## beta-silicon nitride in P6_3/m, B–Ti complex (B_Si–Ti_Si), charge -1, atom: B with 4 N at 1.56 to 1.67 Å, part of the defect
r²SCAN ΔSCF results
remark: such values missed their lab check, which had only other elements
B 1s XPS chemical shift vs. B on the Si site (q = -1): -0.01 eV
initial-state B 1s binding-energy shift with respect to the B_Si defect with charge -1: 0.02 eV
core-hole screening contribution to the B 1s binding-energy shift with respect to substitutional B_Si with charge -1: -0.03 eV